Relaxed structures from a DFT study of the gas-phase protolysis Rh(NH2)3F3 + NH3 → Rh(NH2)4F2 + HF

They can include metastable forms and fragments. Learned potentials proposed many of the starting structures.

A free molecule (2 F, 8 H, 4 N and 1 Rh atoms, doublet), relaxed in ωB97X-D3(BJ):
15
pbc="F F F"
Rh 0.026 0.047 -0.04
F 0.708 1.86 0.384
F 0.346 0.072 -1.997
N 1.952 -0.336 -0.046
H 2.381 0.538 0.263
H 2.183 -0.43 -1.036
N -0.63 -1.675 -0.396
H -1.006 -2.348 0.261
H -0.608 -1.987 -1.363
N -1.532 1.106 -0.597
H -1.491 1.089 -1.618
H -1.297 2.061 -0.322
N -0.294 -0.019 1.809
H -0.039 0.8 2.353
H -0.698 -0.778 2.344

A free molecule (2 F, 8 H, 4 N and 1 Rh atoms, quartet), relaxed in ωB97X-D3(BJ):
15
pbc="F F F"
Rh -0.083 -0.101 0.19
F -1.078 -1.628 0.861
F 0.195 0.569 2.007
N -0.194 -0.735 -1.595
H -0.994 -0.686 -2.216
H 0.585 -1.294 -1.934
N -1.931 0.778 0.327
H -2.155 1.753 0.515
H -2.644 0.151 0.702
N 0.907 1.453 -0.267
H 1.313 1.692 -1.163
H 1.185 2.046 0.51
N 1.559 -1.196 0.297
H 2.132 -0.76 1.019
H 1.202 -2.042 0.744

The reactants' complex (3 F, 9 H, 4 N and 1 Rh atoms, doublet), relaxed in ωB97X-D3(BJ):
17
pbc="F F F"
Rh -0.783 0.047 0.317
F -2.24 -1.238 0.223
F 0.621 1.417 0.377
F 0.444 -1.251 1.13
N -1.829 1.21 -0.742
H -2.684 0.888 -1.186
H -1.446 2.083 -1.095
N -1.272 0.454 2.104
H -1.95 -0.145 2.572
H -0.575 0.86 2.724
N -0.023 -0.804 -1.29
H -0.517 -1.591 -1.708
H 1.014 -0.745 -1.433
N 2.658 -0.377 -0.712
H 2.306 0.481 -0.285
H 3.607 -0.227 -1.033
H 2.668 -1.063 0.037

A free molecule (2 F, 8 H, 4 N and 1 Rh atoms, doublet), relaxed in ωB97X-D3(BJ):
15
pbc="F F F"
Rh 0.064 -0.326 0.017
F -0.253 -0.272 1.942
F 0.369 -0.339 -1.912
N 1.886 -0.696 0.315
H 2.265 -0.469 1.23
H 2.532 -0.505 -0.447
N -0.783 -1.981 -0.09
H -1.325 -2.319 0.697
H -1.056 -2.348 -0.995
N -1.509 0.793 -0.256
H -1.688 1.206 -1.162
H -1.96 1.238 0.532
N 0.557 1.646 0.061
H 0.586 2.171 -0.804
H 0.316 2.202 0.873
